First-principles data

| compound | case | theory | result |
|---|---|---|---|
| second transition state of F⁻ attack on the GaN model cluster Ga(NH2)2(NH3)-NHGa(NH2)2(NH3) in aqueous solution (Ga–N cleavage pathway) | 3 further explicit waters, etchant at 1 mol/L, a path on which the metal first binds the new group; at this point: Ga-N breaks | B3LYP-D4/C-PCM | distance between the central Ga and the leaving N 2.973 Å; imaginary frequency (absolute value) 108 cm^-1 |
| intermediate in the aqueous cleavage of the Ga-N bond of Ga(NH2)2(NH3)-NHGa(NH2)2(NH3) (a cluster model of GaN) by H2O2 (keeping its O-O bond) | 3 further explicit waters, etchant at 1 mol/L, a path on which the metal first binds the new group; at this point: with the bond whole and a new group other than water on the metal | B3LYP-D4/C-PCM | distance between the central Ga and the leaving N 2.062 Å |